Formula	Space group	Method	Mean atomic volume [A^3/atom]
stannite Cu2CdGeSe4	I-42m	PET-OMAD-S (machine-learned potential)	22.6